Task: estimate the r2SCAN result for tetragonal ordered Ba$_{0.5}$Ca$_{0.5}$MnGe in #129.
Answer: net magnetic moment μ 0.00 μ_B/atom

Task: estimate the r2SCAN+U result for zinc-blende cobalt monoxide in #216.
Answer: crystal density 5.25 g/cm^3 and energy relative to competing phases -86 meV per atom
Experimentally, CoO (cubic, Fm-3m) has a density of 6.47 g/cm³ (298 K).

Task: estimate the r2SCAN+rVV10 fit to orders, mean field result for rhombohedral CrF$_6$V in #148 (transition: Curie).
Answer: mean-field Curie temperature from energy mapping 62 K

Q: What does r2SCAN+rVV10 give for tetragonal CsLiS$_2$Zn in #119?
A: The atomic volume is 22.6 Å³ per atom.